DFT results

clean, distorted cubic TaN(100) surface, Cl atom (bonded to 2 Ta of the surface) of reacted SiCl2 (split into ClSi (on N and Ta) and Cl (on Ta)), coverage 0.65 per nm² by r2SCAN+rVV10 (remark: the thin slab distorts; the surface is metastable, as it has a lower form; includes a rearrangement of the slab; other products may be lower) → distance from Cl to the nearest surface Ta atom 2.62 Å, length of the longest bond from chlorine to surface tantalum 2.66 Å, height above the topmost non-hydrogen atom of the adsorbate-free surface 1.8 Å
bare Ta(110), Cl atom (bonded to 3 Ta of the surface; one of 2 alike) of the adsorbed product of the step SiH2Cl* → SiH2* + Cl* (earlier: SiH2Cl2 dissociates at its bond to Cl), coverage 0.81 per nm² by r2SCAN+rVV10 (remark: the product may have lower forms) → distance from Cl to the nearest surface Ta atom 2.54 Å, length of the longest bond from chlorine to surface tantalum 2.62 Å, height above the topmost non-hydrogen atom of the adsorbate-free surface 1.9 Å